First-principles data

BeF4Sr [Pna21], temperature: 300 by r²SCAN => lattice thermal conductivity in its best direction at 300 K by the Boltzmann equation in r2SCAN 1.21 W/(m K), mean lattice thermal conductivity with one isotope of each element at 300 K by the Boltzmann equation in r2SCAN 1.14 W/(m K), share of the heat-carrying phonons' scattering that is by four-phonon collisions at 300 K by the Boltzmann equation in r2SCAN 15 %, free path beyond which half of the heat is carried at 300 K by the Boltzmann equation in r2SCAN 5.2 nm
β-O2Pt, temperature: 300 by r²SCAN => lattice thermal conductivity in its best direction at 300 K by the Boltzmann equation in r2SCAN 192.20 W/(m K), mean lattice thermal conductivity with one isotope of each element at 300 K by the Boltzmann equation in r2SCAN 129.21 W/(m K), share of the heat-carrying phonons' scattering that is by four-phonon collisions at 300 K by the Boltzmann equation in r2SCAN 3 %, free path beyond which half of the heat is carried at 300 K by the Boltzmann equation in r2SCAN 154.0 nm
CaCdF4 [R-3m], temperature: 300 by r²SCAN => lattice thermal conductivity in its best direction at 300 K by the Boltzmann equation in r2SCAN 4.04 W/(m K), lattice thermal conductivity in r2SCAN at 300 K in the worst direction 3.49 W/(m K), ratio of the lattice thermal conductivity in r2SCAN at 300 K in the best direction to that in the worst 1.2, mean lattice thermal conductivity with one isotope of each element at 300 K by the Boltzmann equation in r2SCAN 3.87 W/(m K), mean width of the phonons, as a share of their frequency, at 300 K by the Boltzmann equation in r2SCAN 5.0 %, free path beyond which half of the heat is carried at 300 K by the Boltzmann equation in r2SCAN 4.8 nm
BeLiSb [F-43m], temperature: 300, grain: 50 by r²SCAN => lattice thermal conductivity in its best direction at 300 K by the Boltzmann equation in r2SCAN 44.07 W/(m K), lattice thermal conductivity in its worst direction at 300 K by the Boltzmann equation in r2SCAN 44.07 W/(m K), ratio of the best direction's lattice thermal conductivity to the worst's at 300 K by the Boltzmann equation in r2SCAN 1.00, mean lattice thermal conductivity with one isotope of each element at 300 K by the Boltzmann equation in r2SCAN 47.66 W/(m K), mean width of the phonons, as a share of their frequency, at 300 K by the Boltzmann equation in r2SCAN 0.9 %, free path beyond which half of the heat is carried at 300 K by the Boltzmann equation in r2SCAN 245.8 nm
DyOS2Sc [P4/nmm], temperature: 300 by r²SCAN => lattice thermal conductivity in its best direction at 300 K by the Boltzmann equation in r2SCAN 10.68 W/(m K), mean lattice thermal conductivity with one isotope of each element at 300 K by the Boltzmann equation in r2SCAN 7.65 W/(m K), share of the heat-carrying phonons' scattering that is by four-phonon collisions at 300 K by the Boltzmann equation in r2SCAN 12 %, free path beyond which half of the heat is carried at 300 K by the Boltzmann equation in r2SCAN 14.2 nm
Cl6IrK3 [R-3], temperature: 300 by r²SCAN => lattice thermal conductivity in its best direction at 300 K by the Boltzmann equation in r2SCAN 0.53 W/(m K), lattice thermal conductivity in its worst direction at 300 K by the Boltzmann equation in r2SCAN 0.51 W/(m K), ratio of the best direction's lattice thermal conductivity to the worst's at 300 K by the Boltzmann equation in r2SCAN 1.03, mean lattice thermal conductivity with one isotope of each element at 300 K by the Boltzmann equation in r2SCAN 0.52 W/(m K), mean width of the phonons, as a share of their frequency, in r2SCAN at 300 K 7.4 %, share of the lattice thermal conductivity that is tunnelling between modes in r2SCAN at 300 K 36 %
yavapaiite-type BaGeO8P2 by r²SCAN => lattice thermal conductivity in its best direction at 300 K by the Boltzmann equation in r2SCAN 5.15 W/(m K), free path beyond which half of the heat is carried at 300 K by the Boltzmann equation in r2SCAN 7.2 nm, mean lattice thermal conductivity with one isotope of each element at 300 K by the Boltzmann equation in r2SCAN 3.50 W/(m K), share of the heat-carrying phonons' scattering that is by four-phonon collisions at 300 K by the Boltzmann equation in r2SCAN 17 %